Simulation summary

According to GGA-PBEsol, GaGeV6 (space group Pm-3) (+2% biaxial strain in the (001) plane, other dimensions held) has a net magnetization of 0.00 μB/atom.

According to r²SCAN, ordered Si2Ge0.5Sn0.5C (space group Pm) (Pm order with 57% unlike pairs) has an electronic DOS in a window of about ±0.4 eV centered on the Fermi energy of 0.137 states/eV per atom.

At the PBE+U level, Sr4Mn6WO16 (space group I-4m2) shows a net magnetization of 0.89 μB/atom.

According to GGA-PBE, Li2O6TaV (space group R-3) has a ΔH_f of -2.43 eV/atom.